We ran r²SCAN+rVV10 on GaMe3 adsorbed on Si(111), with one H on each top Si atom (coverage 0.87 per nm², intact) and found that its minimum Ga-H distance between adsorbate Ga and surface H is 2.17 Å.